CdPb3Se4 (No. 123), +2% biaxial strain in the (100) plane, other dimensions held; PBEsol; elastic strain energy: 7.748 meV per atom; mean biaxial stress (tension positive): 2.298 GPa
UBi2O6 (P-3m1), +0.5% biaxial strain in the (0001) plane; PBEsol+SOC; elastic strain energy: 0.545 meV per atom; mean biaxial stress (tension positive): 1.208 GPa
Al5Sb3Te3 (No. 25), +0.5% biaxial strain in the (001) plane; PBEsol; elastic strain energy: 0.318 meV per atom; mean biaxial stress (tension positive): 0.337 GPa
Mn3Sn2 (No. 62), +3.6% shear strain between [100] and [010]; r2SCAN (remark: doubtful); elastic strain energy: 4.490 meV per atom; shear stress τ: 2.138 GPa